First-principles data

Ba2SrCd6N6 [P-31m] by N12 -> energy of mixing ΔE<sub>mix</sub> (reference states: SrCd<sub>2</sub>N<sub>2</sub> and BaCd<sub>2</sub>N<sub>2</sub>, both in space group P-3m1) 7.731 meV/atom